optB88-vdW run on orthorhombic RhPtAl2 (#47) finished: calculated Eg = 0.00 eV